First-principles data

Formula  Space group  System  Method  Remark  Nuclear quadrupole coupling constant (NQCC) of gallium-69 [MHz]  Voronoi spin population of the atom [electrons]
GaN  -  K_Ga defect, charge 0, spin 1, about Cs symmetry, nucleus: Ga with 4 N at 1.92 to 1.94 Å, 1.94 Å from the atom with the most spin, mean of 2 alike  r2SCAN on HSE06 geometries  -  14.3  -0.008
β-Ga2O3  C2/m, No. 12  V_O-V_O complex, charge +1, spin 1/2, on the O site with 3 Ga at a mean 1.91 Å and the O site with 3 Ga at a mean 1.87 Å, about C1 symmetry, nucleus: Ga with 5 O at 1.91 to 2.04 Å, 3.34 Å from the atom with the most spin  DD-PBE0 on HSE06 geometries  this charge is never the stable one  29.9  0.101